Simulation summary

We ran r2SCAN+rVV10 on a cubic Ge (110)/rhombohedral RbHoSe2 (0001) stack and found that its interfacial work of separation is 0.313 J/m2, its shortest film–substrate distance is 3.61 Å and its interfacial dipole energy is 2.91 eV.

When a rutile IrO2 (100)/orthorhombic TiSi (001) stack is calculated with r2SCAN+rVV10, the interfacial work of separation is 3.90 J/m2, the shortest film–substrate distance is 1.70 Å and the ΔΦ (film relative to the substrate) is 2.31 eV.

We ran r2SCAN+rVV10 on a β-PbF2 (110)/cubic GaSb (110) stack and found that its interfacial work of separation is 0.773 J/m2, its shortest film–substrate distance is 1.90 Å and its interfacial dipole energy is -1.22 eV.

We ran r2SCAN+rVV10 on a tetragonal AlInAs2 (100) [zincblende (110)]/monoclinic TiS3 (001) stack and found that its interfacial work of separation is 0.396 J/m2, its shortest film–substrate distance is 2.28 Å and its interfacial dipole energy is -0.873 eV.